PBE+D3(BJ) predicts that Nb2O9PbSb2 (#139) has a crystallographic density Dx of 7.056 g/cc, a nearest-neighbor distance averaged over all atoms of 2.094 angstrom, a cell parameter a of 3.898 angstrom, a length of lattice vector c of 24.18 angstrom and an average Sb-site bond length (4 nearest neighbors) of 2.255 angstrom. GGA-PBE predicts that MoO6Te (#123) has a crystallographic density Dx of 4.748 g/cc, a nearest-neighbor distance averaged over all atoms of 1.902 angstrom, a cell parameter a of 5.406 angstrom, a length of lattice vector c of 3.824 angstrom and an average Te-site bond length (6 nearest neighbors) of 1.921 angstrom.